crystal, system, method, remark, mean length of the stretching bonds [Å], Cartesian force constant between the bond's two atoms (along the bond) [eV/Å²]
bare Ir(111), "band of the antisymmetric Ru-O stretch of O bonded to Ir and Ru (one mode per cell) at the reacting site after the step RuO4 → RuO3* + O*, 1.0 nm² cell", r²SCAN+rVV10, the product may have lower forms, 1.812, 20.9